Computed values

[HSE06 ΔSCF on r2SCAN+rVV10 geometries] hydroxyl-covered (0001) face of alpha-Al₂O₃ bearing 15.3 bridged OH groups per square nanometre, C atom (bonded to 3 H and C; one of 2 alike) of intact adsorbed Mg(EtCp)2, adsorbate coverage of 0.73 per nm² (remark: its lab check passed, but had no case like this; partly dissociated, with a bond stretched by over 18%): C 1s core-level binding energy (CLBE, from the surface's pre-adsorption vacuum level, aligned to one measured peak) = 288.18 eV
[HSE06 ΔSCF on r2SCAN+rVV10 geometries] hydroxylated anatase TiO2(001), with 4.7 terminal OH per nm², C atom (bonded to 3 H and C) of intact adsorbed EtCOOH, coverage 0.78 per nm² (remark: the real surface's full reconstruction is left out): C 1s core-level binding energy (CLBE, from the surface's pre-adsorption vacuum level, aligned to one measured peak) = 290.41 eV
[HSE06 ΔSCF on r2SCAN+rVV10 geometries] bare Si(111), with adatoms and rest atoms (2×2), C atom (bonded to H and 2 C; C-C 1.34 to 1.48 Å; one of 2 alike) of intact adsorbed aniline, coverage 0.65 per nm² (remark: the real surface's full reconstruction is left out; less sure, as electrons probably drifted into a level that the hole pulls down): C 1s core-level binding energy (CLBE, from the surface's pre-adsorption vacuum level, aligned to one measured peak) = 288.86 eV
[r2SCAN ΔSCF on r2SCAN+rVV10 geometries] a-InGaZnO₄ functionalized with OH at 6.9 groups/nm², C atom (in C4H13N2OSn; bonded to 3 H and N; C-N 1.48 Å; one of 2 alike) of the adsorbed product of the step O-Sn(NMe2)3* + H2O → O-Sn(NMe2)2(OH)* + HNMe2 (earlier: Sn(NMe2)4 binds at O-H and loses NMe2 as HNMe2), adsorbate coverage of 0.86 per nm² (remark: its lab check passed, but had no case like this; one small patch, and a learned potential made the glass; the surface is metastable, as it has a lower form; the product may have lower forms): C 1s core-level binding energy (CLBE, from the surface's pre-adsorption vacuum level, aligned to one measured peak) = 290.16 eV
[r2SCAN ΔSCF on r2SCAN+rVV10 geometries] bare AlN(101̄0) surface, C atom (in C9H17N2Zr; bonded to 3 H and N; one of 4 alike) of reacted ZrCp(NMe2)3 (split into C9H17N2Zr (on Al and N) and C2H6N (on Al)), adsorbate coverage of 0.59 per nm² (remark: its lab check passed, but had no case like this; other products may be lower): C 1s core-level binding energy (CLBE, from the surface's pre-adsorption vacuum level, aligned to one measured peak) = 290.52 eV
[r2SCAN ΔSCF on r2SCAN+rVV10 geometries] clean (111) surface of rhodium, C atom (in C5H7O2; bonded to H and 2 C, and to Rh of the surface) of the adsorbed product of the step Cu(acac)2 → Cu(acac)* + acac*, adsorbate coverage of 1.01 per nm² (remark: its lab check passed, but had no case like this; the product may have lower forms): EB(C 1s) (EF = 0, calibrated to one experimental line) = 283.81 eV
[PBEsol ΔSCF on r2SCAN+rVV10 geometries] OH-terminated α-cristobalite SiO₂(101) bearing 4.9 single Si–OH groups per square nanometer, C atom (in C3NiO3; bonded to O and Ni; one of 3 alike) of the adsorbed product of the step Ni(CO)4 → Ni(CO)3* + CO, adsorbate coverage of 0.61 per nm² (remark: its lab check passed, but had no case like this; the product may have lower forms; less sure, as electrons probably drifted into a level that the hole pulls down): C 1s core-level binding energy (CLBE, from the surface's pre-adsorption vacuum level, aligned to one measured peak) = 292.87 eV
[RPBE ΔSCF on r2SCAN+rVV10 geometries] clean (100) surface of copper, C atom (in C2H6Al; bonded to 3 H and Al) of the adsorbed product of the step AlMe3 → AlMe2* + Me*, adsorbate coverage of 0.99 per nm² (remark: its lab check passed, but had no case like this; the product may have lower forms): EB(C 1s) (EF = 0, calibrated to one experimental line) = 283.38 eV
[PBEsol ΔSCF on r2SCAN+rVV10 geometries] HfO₂(001) (monoclinic, fluorinated, bridging F: 7.6 nm⁻²), C atom (bonded to 3 H and N; one of 8 alike) of intact adsorbed Hf(NMe2)4, adsorbate coverage of 0.95 per nm² (remark: its lab check passed, but had no case like this; one of several forms of this termination; the surface is metastable, as it has a lower form): C 1s core-level binding energy (CLBE, from the surface's pre-adsorption vacuum level, aligned to one measured peak) = 290.74 eV
[PBEsol ΔSCF on r2SCAN+rVV10 geometries] β-Si₃N₄(0001) (6.0 NH₂/nm², 6.0 NH/nm²), C atom (in a molecule with no bond to the surface; bonded to O and 3 C; C-O 1.42 Å, C-C 1.53 Å) of intact adsorbed Hf(OtBu)4, adsorbate coverage of 0.67 per nm² (remark: its lab check passed, but had no case like this): C 1s core-level binding energy (CLBE, from the surface's pre-adsorption vacuum level, aligned to one measured peak) = 291.74 eV
[PBEsol ΔSCF on r2SCAN+rVV10 geometries] bare Ru(0001), C atom (bonded to 3 H and C; one of 8 alike) of intact adsorbed Hf(NEt2)4, coverage 0.63 per nm² (remark: its lab check passed, but had no case like this): EB(C 1s) (EF = 0, calibrated to one experimental line) = 284.59 eV
[HSE06 ΔSCF on r2SCAN+rVV10 geometries] hydroxyl-covered monoclinic ZrO₂(001) with a bridging OH density of 7.5 × 10¹⁴ cm⁻², C atom (in C9H24N3Zr; bonded to 3 H and N; one of 3 alike) of the adsorbed product of the step O-H* + Zr(NEtMe)4 → O-Zr(NEtMe)3* + HNEtMe, adsorbate coverage of 0.93 per nm² (remark: its lab check passed, but had no case like this; the product may have lower forms): C 1s core-level binding energy (CLBE, from the surface's pre-adsorption vacuum level, aligned to one measured peak) = 290.19 eV
[PBEsol ΔSCF on r2SCAN+rVV10 geometries] bare Co(0001), C atom (in C2H5N; bonded to 3 H and N) of the adsorbed product of the step NMe2* → MeN=CH2* + H* (earlier: NMe2 is adsorbed alone), coverage 1.19 per nm² (remark: its lab check passed, but had no case like this; the product may have lower forms): EB(C 1s) (EF = 0, calibrated to one experimental line) = 285.37 eV
[r2SCAN ΔSCF on r2SCAN+rVV10 geometries] bare Cu₂O(111) surface, C atom (in C3H7Cl2Si; bonded to 2 H, C and Si) of reacted Si(nPr)Cl3 (split into C3H7Cl2Si (on Cu and O) and Cl (on Cu)), adsorbate coverage of 0.81 per nm² (remark: its lab check passed, but had no case like this; another termination may be more stable; the surface is metastable, as it has a lower form; includes a rearrangement of the slab; other products may be lower): C 1s core-level binding energy (CLBE, from the surface's pre-adsorption vacuum level, aligned to one measured peak) = 290.02 eV
[r2SCAN ΔSCF on r2SCAN+rVV10 geometries] clean (110) surface of tantalum, C atom (in C14H17Ru; bonded to 2 H and 2 C; one of 2 alike) of reacted Ru(EtCp)2 (split into C14H17Ru (on Ta) and H (on Ta)), adsorbate coverage of 0.81 per nm² (remark: its lab check passed, but had no case like this; other products may be lower; a charge-transfer final state, so the main line may lie higher): EB(C 1s) (EF = 0, calibrated to one experimental line) = 285.26 eV
[PBEsol ΔSCF on r2SCAN+rVV10 geometries] clean (111) surface of aluminum, C atom (in C6O5W; bonded to O and W; one of 5 alike) of reacted W(CO)6 (split into C6O5W (on Al) and O (on Al)), adsorbate coverage of 0.91 per nm² (remark: its lab check passed, but had no case like this; other products may be lower): EB(C 1s) (EF = 0, calibrated to one experimental line) = 286.08 eV